Computed values

r²SCAN+rVV10 on rev-vdW-DF2 geometries predicts that an ordered monolayer of the thiol C2H6S (R-SH → RS* + H*, R = ethyl, H* on a surface anion) on bare monoclinic HfO2(-111) (2.29 molecules per nm², 1 per cell) (remark: not checked against measurements) has a per-molecule reaction energy ΔE_r (from the uncoated surface and gaseous reactant, ΔE_r < 0 favorable) of -1.88 eV. rev-vdW-DF2 predicts that an ordered monolayer of the thiol C11H24OS (R-SH → RS* + ½ H2, R = 11-hydroxyundecyl) on bare Mo(110) surface (surface density 4.09 molecules per nm², 2 in each cell) (remark: not checked against measurements) has a per-molecule reaction energy ΔE_r (from the uncoated surface and gaseous reactant, ΔE_r < 0 favorable) of -3.38 eV, an area-normalised energy of reaction between the uncoated substrate and the vapour (negative when exothermic) of -13.8 eV/nm² and a bare-surface work function Φ_0 of 4.83 eV. rev-vdW-DF2 gives an ordered monolayer of the sulfonic acid C12H26O3S (R-SO3H → RSO3* + ½ H2, R = dodecyl) on bare Cu(111) surface (surface density 5.21 molecules per nm², 2 in each cell) (remark: not checked against measurements) a per-molecule reaction energy ΔE_r (from the uncoated surface and gaseous reactant, ΔE_r < 0 favorable) of -1.84 eV, an area-normalised energy of reaction between the uncoated substrate and the vapour (negative when exothermic) of -9.6 eV/nm² and a bare-surface work function Φ_0 of 5.07 eV. r²SCAN+rVV10 on rev-vdW-DF2 geometries predicts that an ordered monolayer of the thiol C6HF5S (R-SH → RS* + H*, R = pentafluorophenyl, H* on a surface anion) on clean (0001) facet of α-phase Al2O3 (surface density 2.04 molecules per nm², 2 in each cell) (remark: not checked against measurements; a surface atom has sunk, which raises the work function, and another form may be as low) has a per-molecule reaction energy ΔE_r (from the uncoated surface and gaseous reactant, ΔE_r < 0 favorable) of -2.41 eV. rev-vdW-DF2 gives an ordered monolayer of the carboxylic acid C13H26O2 (R-COOH → RCOO* + H*, R = dodecyl, H* on a surface anion) on bare (101)-oriented anatase TiO2 substrate (surface density 3.45 molecules per nm², 2 in each cell) (remark: not checked against measurements) a per-molecule reaction energy ΔE_r (from the uncoated surface and gaseous reactant, ΔE_r < 0 favorable) of -2.17 eV and an area-normalised energy of reaction between the uncoated substrate and the vapour (negative when exothermic) of -7.5 eV/nm². r²SCAN+rVV10 on rev-vdW-DF2 geometries predicts that an ordered monolayer of the alkyne C14H26 (Si-H* + R-C≡CH → Si-CH=CHR*, R = dodecyl) on (111) face of Si with one Si–H bond per top-layer atom (surface density 3.13 molecules per nm², 2 in each cell) (remark: not checked against measurements) has a per-molecule reaction energy ΔE_r (from the uncoated surface and gaseous reactant, ΔE_r < 0 favorable) of -2.95 eV. r²SCAN+rVV10 on rev-vdW-DF2 geometries gives an ordered monolayer of the sulfonic acid C10H5F17O3S (R-SO3H → RSO3* + ½ H2, R = 1H,1H,2H,2H-perfluorodecyl) on bare W(110) surface (surface density 2.36 molecules per nm², 1 in each cell) (remark: not checked against measurements) a per-molecule reaction energy ΔE_r (from the uncoated surface and gaseous reactant, ΔE_r < 0 favorable) of -3.35 eV and a bare-surface work function Φ_0 of 5.01 eV. rev-vdW-DF2 predicts that an ordered monolayer of the thiol C11H24OS (R-SH → RS* + H*, R = 11-hydroxyundecyl, H* on a surface anion) on bare monoclinic WO3(001) substrate (surface density 3.69 molecules per nm², 2 in each cell) (remark: not checked against measurements; protons moved, so the layer isn't quite the equation's product) has a per-molecule reaction energy ΔE_r (from the uncoated surface and gaseous reactant, ΔE_r < 0 favorable) of -1.92 eV and an area-normalised energy of reaction between the uncoated substrate and the vapour (negative when exothermic) of -7.1 eV/nm². rev-vdW-DF2 gives an ordered monolayer of the thiol C12H23F3S (R-SH → RS* + ½ H2, R = 12,12,12-trifluorododecyl) on bare Ru(0001) surface (surface density 4.54 molecules per nm², 2 in each cell) (remark: not checked against measurements) a per-molecule reaction energy ΔE_r (from the uncoated surface and gaseous reactant, ΔE_r < 0 favorable) of -3.11 eV, an area-normalised energy of reaction between the uncoated substrate and the vapour (negative when exothermic) of -14.1 eV/nm² and a bare-surface work function Φ_0 of 5.34 eV. BEEF-vdW on rev-vdW-DF2 geometries predicts that an ordered monolayer of the phosphonic acid C12H27O3P (R-PO(OH)2 → RPO3* + H2, R = dodecyl) on bare Co(0001) surface (surface density 3.17 molecules per nm², 1 in each cell) (remark: not checked against measurements) has a per-molecule reaction energy ΔE_r (from the uncoated surface and gaseous reactant, ΔE_r < 0 favorable) of -1.48 eV and a bare-surface work function Φ_0 of 5.14 eV. rev-vdW-DF2 gives an ordered monolayer of the silanetriol C11H26O3Si (O-H* + R-Si(OH)3 → O-Si(OH)2R* + H2O, R = undecyl) on α-cristobalite SiO2(101) surface with 4.9 single silanol groups per nm² (surface density 2.45 molecules per nm², 1 in each cell) (remark: not checked against measurements; the silanes aren't cross-linked) a per-molecule reaction energy ΔE_r (from the uncoated surface and gaseous reactant, ΔE_r < 0 favorable) of -1.48 eV and an area-normalised energy of reaction between the uncoated substrate and the vapour (negative when exothermic) of -3.6 eV/nm². rev-vdW-DF2 predicts that an ordered monolayer of the alcohol C12H26O (R-OH → RO* + H*, R = dodecyl, H* on a surface anion) on bare monoclinic ZrO2(-111) substrate (surface density 2.25 molecules per nm², 1 in each cell) (remark: not checked against measurements) has a per-molecule reaction energy ΔE_r (from the uncoated surface and gaseous reactant, ΔE_r < 0 favorable) of -2.31 eV and an area-normalised energy of reaction between the uncoated substrate and the vapour (negative when exothermic) of -5.2 eV/nm². rev-vdW-DF2 predicts that an ordered monolayer of the thiol C8H18S (R-SH → RS* + H*, R = octyl, H* on a surface anion) on clean AlN(10-10) surface (surface density 3.24 molecules per nm², 1 in each cell) (remark: not checked against measurements) has a per-molecule reaction energy ΔE_r (from the uncoated surface and gaseous reactant, ΔE_r < 0 favorable) of -3.64 eV and an area-normalised energy of reaction between the uncoated substrate and the vapour (negative when exothermic) of -11.8 eV/nm². BEEF-vdW on rev-vdW-DF2 geometries gives an ordered monolayer of the phosphonic acid C18H39O3P (R-PO(OH)2 → RPO3* + H2, R = octadecyl) on bare TiN(100) (3.2 molecules per nm², 2 per cell) (remark: not checked against measurements) a per-molecule reaction energy ΔE_r (from the uncoated surface and gaseous reactant, ΔE_r < 0 favorable) of -3.98 eV and a bare-surface work function Φ_0 of 3.15 eV. BEEF-vdW on rev-vdW-DF2 geometries gives an ordered monolayer of the silanetriol C11H26O3Si (O-H* + R-Si(OH)3 → O-Si(OH)2R* + H2O, R = undecyl) on β-Si3N4(0001) (6.0 OH/nm², 6.0 NH/nm²) (surface density 2 molecules per nm², 1 in each cell) (remark: not checked against measurements; the silanes aren't cross-linked) a per-molecule reaction energy ΔE_r (from the uncoated surface and gaseous reactant, ΔE_r < 0 favorable) of -1.33 eV. BEEF-vdW on rev-vdW-DF2 geometries predicts that an ordered monolayer of the phosphonic acid C18H39O3P (R-PO(OH)2 → RPO3H* + H*, R = octadecyl, H* on a surface anion) on bare rutile SnO2(110) (surface density 4.66 molecules per nm², 2 in each cell) (remark: not checked against measurements; sensitive to the slab's thickness; not every molecule is bonded to the surface; protons moved, so the layer isn't quite the equation's product) has a per-molecule reaction energy ΔE_r (from the uncoated surface and gaseous reactant, ΔE_r < 0 favorable) of -3.07 eV. optB88-vdW on rev-vdW-DF2 geometries predicts that an ordered monolayer of the phosphonic acid C6H7O3P (R-PO(OH)2 → RPO3H* + H*, R = phenyl, H* on a surface anion) on clean Cu2O(111) surface (surface density 4.84 molecules per nm², 3 in each cell) (remark: not checked against measurements; a non-stoichiometric surface may be more stable; not every molecule is bonded to the surface; protons moved, so the layer isn't quite the equation's product; includes a rearrangement of the surface) has a per-molecule reaction energy ΔE_r (from the uncoated surface and gaseous reactant, ΔE_r < 0 favorable) of -2.47 eV. r²SCAN+rVV10 on rev-vdW-DF2 geometries gives an ordered monolayer of the thiol C4H10S (R-SH → RS* + ½ H2, R = butyl) on bare Ag(111) surface (surface density 4.63 molecules per nm², 1 in each cell) (remark: not checked against measurements; without the metal adatoms that real thiolates bind) a per-molecule reaction energy ΔE_r (from the uncoated surface and gaseous reactant, ΔE_r < 0 favorable) of -1.11 eV. r²SCAN+rVV10 on rev-vdW-DF2 geometries gives an ordered monolayer of the alkyne C10H18 (R-C≡CH → RCC* + ½ H2, R = octyl) on bare Au(111) surface (surface density 3.92 molecules per nm², 2 in each cell) (remark: not checked against measurements; without the herringbone reconstruction) a per-molecule reaction energy ΔE_r (from the uncoated surface and gaseous reactant, ΔE_r < 0 favorable) of -0.52 eV and a bare-surface work function Φ_0 of 5.30 eV. rev-vdW-DF2 predicts that an ordered monolayer of the aminosilane C22H49NSi (O-H* + R-SiMe2(NMe2) → O-SiMe2R* + HNMe2, R = octadecyl) on 4H-SiC(0001), with one OH on each top Si atom (3.05 molecules per nm², 1 per cell) (remark: not checked against measurements; on the hexagonally stacked one of this polytype's two terraces) has a per-molecule reaction energy ΔE_r (from the uncoated surface and gaseous reactant, ΔE_r < 0 favorable) of -1.36 eV and an area-normalised energy of reaction between the uncoated substrate and the vapour (negative when exothermic) of -4.2 eV/nm². optB88-vdW on rev-vdW-DF2 geometries predicts that an ordered monolayer of the phosphonic acid C12H27O3P (R-PO(OH)2 → RPO3H* + ½ H2, R = dodecyl) on bare Rh(111) (4.02 molecules per nm², 1 per cell) (remark: not checked against measurements) has a per-molecule reaction energy ΔE_r (from the uncoated surface and gaseous reactant, ΔE_r < 0 favorable) of -2.92 eV.